Calculations on SrMg$_{4}$SO$_{4}$ [C2/m] with DFT-LDA yield an electron effective mass of 0.30 m_e.